Formula & Symmetry & Case & Functional & Computed band-gap energy [eV] & experiment \\
\hline
PtNi$_{6}$ intermetallic & C2/m, no. 12 & no spin & PBE & 0.00 & - \\
rock-salt PbTe & Fm-3m & +2% uniaxial strain along [001], other dimensions held & HSE06@PBE & 1.17 & unstrained PbTe (rock salt, Fm-3m): band gap = 0.31 eV (300 K) \\